Simulation summary

Sc4AuAsSe2 (space group P2/m) by DFT (r2SCAN) → colour CIELAB (L*) 66, colour CIELAB (a*) 3, colour CIELAB (b*) 4, colour CIELAB (C*) 5